Task: estimate the PBEsol result for a (001) surface slab of Sc<sub>3</sub>Se (about 8 Å thick, with Al for the outermost Sc).
Answer: mean NN distance 2.749 Å, thickness t measured between outermost atomic centres 7.131 Å and first-neighbor distance from a substitutional site to the film's host atoms 2.794 Å